Calculated properties

Compound & Symmetry & Theory & Shear strain at the peak stress [%] & Ideal shear strength of the (001) planes along a [GPa] \\
\hline
Be$_4$Nb$_3$TaB$_4$ & Pmm2 & DFT (r2SCAN) & 26 & 45.6 \\
layered perovskite IrSr$_2$O$_4$ & - & DFT (r2SCAN) & 28 & 12.4 \\